{"compound": "ZnSiP2 (zinc silicon phosphide)", "space_group": "Fdd2", "method": "HSE06", "volume per atom [Å^3/atom]": 19}
{"compound": "AgBaSbSe3(010)", "space_group": "P21/m", "system": "12.7 Å film", "method": "HSE06", "computed minimum direct band gap [eV]": 1.782}
{"compound": "Fe2Ge", "system": "(10-10) film, about 11 Å thick, with Ni for the outermost Fe", "method": "PBEsol", "average nearest-neighbour interatomic distance [Å]": 2.389, "z_max − z_min of the atomic positions [Å]": 9.831, "substituent–host NN distance in the slab [Å]": 2.311}
{"compound": "rock-salt InN", "space_group": "Fm-3m", "system": "Ga substituting for In, 1 in 16", "method": "PBEsol", "substitution energy [eV]": -0.2}
{"compound": "MAX-phase GaTa2C", "system": "yttrium substituting for tantalum, 1 in 16", "method": "r²SCAN", "substitution energy [eV]": 0.3}
{"compound": "Sn2Ge6Se3STe4", "space_group": "Pm", "method": "evGW0@r2SCAN", "remark": "doubtful: the k-points may have missed a band edge, or a crossing of bands", "computed band-gap energy [eV]": 0.3}
{"compound": "ordered GaP0.5Sb0.5(110)", "space_group": "I-42d", "system": "4.1 Å film", "method": "HSE06", "E_vac − E_VBM [eV]": 5.6}
{"compound": "Pd7Pt2", "space_group": "P-31m", "method": "HSE06", "remark": "doubtful: it includes the strain energy of another functional's geometry", "formation energy from the elements [eV per atom]": 0.0}